First-principles data

Task: estimate the r2SCAN result for SnK2SeTe in P21/m.
Answer: average distance between each Sn atom and its closest neighbour 2.582 Å

Task: estimate the rMS-RPBEl result for AlGaCu2Se4 in I-4.
Answer: mean atomic volume 22.2 Å³/atom

Q: What does HSE06 give for Si5C in P3m1?
A: The mean atomic volume is 16.7 Å³/atom.

Task: estimate the HSE06 result for Cd3Ca in Pm-3m (at the lattice parameters of CaIn3).
Answer: electronic DOS in a window of about ±0.2 eV centered on the Fermi energy 0.483 states/eV per atom and average Fermi velocity 9.058 10⁵ m/s